Simulation summary

Within r2SCAN+rVV10 and HSE06, triclinic copper(II) triflate (CuC2S2O6F6) in P-1 is found to have a maximum polar-mode LO frequency ω_LO of 1337 cm^-1. Within HSE06 + SOC, monoclinic SbAsSe3 in P21/m is found to have an undoped conductivity-to-relaxation-time ratio in the third most conductive principal direction at 300 K of 5.9e-05 ×10¹⁸ per Ω m s, an undoped conductivity-to-relaxation-time ratio in the third most conductive principal direction at 600 K of 0.029 ×10¹⁸ per Ω m s and an undoped conductivity-to-relaxation-time ratio in the third most conductive principal direction at 900 K of 0.30 ×10¹⁸ per Ω m s. Within r2SCAN, orthorhombic barium gallate (BaGa2O4) in Cmc21 is found to have a max. EO coefficient r_ij of 1.91 pm/V, a largest product of the cubed refractive index and the Pockels coefficient of 11.6 pm/V and a maximum electro-optic figure of merit n³r/ε (ε along the field) of 1.09 pm/V. bridgmanite (magnesium metasilicate) in Pnma (for T = 300 K) was studied in r2SCAN, where its median heat-carrier MFP equals 52 nm, its median v_g (heat carriers) equals 5.8 km/s and its median lifetime of heat-carrying phonons equals 6.6 ps. Within r2SCAN, monoclinic tungsten trioxide (WO3) in P21/c is found to have a Raman shift Δν̃ of the most intense peak of 61 cm^-1, an area percentage of the strongest Raman peak of 16, a Raman efficiency of the strongest peak of 3900 ×10⁻⁹ per cm per sr, a Raman scattering efficiency integrated over the whole spectrum of 24000 ×10⁻⁹ per cm per sr and a mean ε_∞ of 5.35. As measured, WO3 (phase not stated) has an electronic permittivity of 5 (298 K, evaporated film). Within r2SCAN, elpasolite AlNaRb2F6 in Fm-3m is found to have a vibrational free energy at 50 K of 48 meV/atom, a vibrational free energy at 100 K of 45 meV/atom, a vibrational free energy at 200 K of 32 meV/atom, a vibrational free energy at 298 K of 9 meV/atom, a vibrational free energy at 600 K of -101 meV/atom and a vibrational free energy at 1000 K of -304 meV/atom. Within r2SCAN + SOC, hole carriers in trigonal cesium tellurite (Cs2TeO3) in P321 is found to have a Seebeck coefficient at 600 K and a carrier concentration of 1e+18 cm⁻³ of 781 μV K⁻¹, a Seebeck coefficient at 600 K and a carrier concentration of 1e+19 cm⁻³ of 582 μV K⁻¹, a Seebeck coefficient at 600 K and a carrier concentration of 1e+20 cm⁻³ of 384 μV K⁻¹ and a Seebeck coefficient at 600 K and a carrier concentration of 1e+21 cm⁻³ of 185 μV K⁻¹. hexagonal strontium digallide (SrGa2) in P6/mmm was studied in r2SCAN, where its energy of the highest-frequency phonon mode equals 28 meV. Within r2SCAN, orthorhombic PdZnCuO4 in Imma (remark: without LO-TO splitting) is found to have an ω_max(Γ) of 626 cm^-1. Within r2SCAN, monoclinic In2F3 in C2/m is found to have a convex hull distance ΔE_hull of 1 meV/atom, an atomization energy per atom of 3.73 eV/atom and a density of 5.29 g cm⁻³. Within HSE06 + SOC, SnIrS in P21/c is found to have an intrinsic thermopower at 600 K with a scattering rate proportional to the density of states of 431 μV K⁻¹ and an intrinsic thermopower at 900 K with a scattering rate proportional to the density of states of 323 μV K⁻¹. tetragonal Ga3CuAs2Te2 in P-4m2 was studied in r2SCAN+rVV10 and r2SCAN, where its maximum longitudinal piezoelectric modulus e equals 0.19 C/m2, its maximum d_33 over all directions equals 2.0 pC/N, its highest piezoelectric d constant for shear deformation equals 3.6 pC/N, its absolute value of the hydrostatic piezoelectric charge coefficient equals 0.0 pC/N, its piezoelectric voltage constant g_33 maximized over crystal orientation equals 16.2 mV m/N and its square of the maximum thickness-mode electromechanical coupling factor equals 0.2 %. N-type carriers in monoclinic In2CaBa2As4 in C2/m was studied in HSE06 + SOC, where its Seebeck coefficient at 300 K and a carrier concentration of 1e+18 cm⁻³ equals -371 μV K⁻¹, its Seebeck coefficient at 300 K and a carrier concentration of 1e+19 cm⁻³ equals -186 μV K⁻¹, its Seebeck coefficient at 300 K and a carrier concentration of 1e+20 cm⁻³ equals -84 μV K⁻¹ and its Seebeck coefficient at 300 K and a carrier concentration of 1e+21 cm⁻³ equals -13 μV K⁻¹. N-type carriers in tetragonal HgNa2O2 in I4/mmm was studied in r2SCAN + SOC, where its Seebeck coefficient at 900 K and a carrier concentration of 1e+18 cm⁻³ equals -709 μV K⁻¹, its Seebeck coefficient at 900 K and a carrier concentration of 1e+19 cm⁻³ equals -511 μV K⁻¹, its Seebeck coefficient at 900 K and a carrier concentration of 1e+20 cm⁻³ equals -313 μV K⁻¹ and its Seebeck coefficient at 900 K and a carrier concentration of 1e+21 cm⁻³ equals -120 μV K⁻¹. Within r2SCAN, LaMg2ZnP3 in P63/mmc is found to have an E_f of -1.00 eV/atom. Sr7CaPd2O12 in R32 (at 600 K) was studied in r2SCAN, where its median heat-carrier MFP equals 13 nm, its median v_g (heat carriers) equals 3.0 km/s and its median lifetime of heat-carrying phonons equals 3.6 ps.